Computed values

| crystal | space group | system | theory | remark | result |
|---|---|---|---|---|---|
| Li₄Zn₄As₃P | Cm | - | GGA-PBEsol | - | ΔHf -0.5 eV atom⁻¹ |
| In2Ga2AlAs5 | I-4m2 | - | PET-OMat-S (machine-learned potential) | - | ΔHf -0.3 eV atom⁻¹ |
| Cd4SSeTe2 | Amm2 | - | optB88-vdW | - | ΔHf -0.5 eV atom⁻¹ |
| Ag₂Ga₅Al | I4/mmm | - | LDA | doubtful: it includes the strain energy of another functional's geometry | ΔHf 0.1 eV atom⁻¹ |
| V₂SiO₅ | I4₁/amd | - | GGA-PBEsol | - | vt (polycrystal) 4.673 km/s; Debye temperature from elastic constants 700.5 K |
| ZnGeO₃ | P-1 | lattice parameters set to ZnTiO₃ values | r²SCAN | - | static dielectric constant 15 |
| HfAuCd₂ | F-43m | - | GGA-PBEsol | without LO-TO splitting | highest phonon wavenumber at q = 0 (without LO–TO splitting) 143 cm-1 |
| Cs₂RbRhCl₆ | Fm-3m | +3% [110]/[001] shear strain | GGA-PBEsol | without LO-TO splitting | highest phonon wavenumber at q = 0 (without LO–TO splitting) 330 cm-1 |